{"compound": "ordered Ag2PbSi0.5Ge0.5S4", "space_group": "C2", "method": "DFT-PBEsol", "formation energy from the elements [eV per atom]": -0.2}
{"compound": "FeB-type hafnium monosilicide", "method": "DFT (LDA)", "remark": "doubtful: it includes the strain energy of another functional's geometry", "formation energy from the elements [eV per atom]": -0.9, "lab value": "formation enthalpy -34 kcal/mol (298 K, listed as formation energy)"}
{"compound": "rock-salt ZrC", "space_group": "Fm-3m", "method": "DFT-PBE", "formation energy from the elements [eV per atom]": -0.9, "lab value": "formation enthalpy -45 kcal/mol, or -0.976 eV/atom (NaCl type)"}
{"compound": "InSbSeTe2", "space_group": "R3m", "system": "sheet, 1 layer", "method": "PBE+D3(BJ)", "formation energy from the elements [eV per atom]": -0.2}
{"compound": "YHfNi4 intermetallic", "space_group": "F-43m", "method": "SevenNet-0 (machine-learned potential)", "formation energy from the elements [eV per atom]": -0.4}
{"compound": "ordered Hf0.5Ti2.5CrN4", "space_group": "I4/mmm", "method": "DFT-PBEsol", "remark": "not the ground state", "formation energy from the elements [eV per atom]": -1.6}
{"compound": "ordered Cd2P3I0.5Cl0.5", "space_group": "C2", "method": "DFT-PBE", "formation energy from the elements [eV per atom]": -0.3}
{"compound": "BiSbSe3", "system": "sheet", "method": "MACE-MPA-0 (machine-learned potential)", "formation energy from the elements [eV per atom]": -0.3}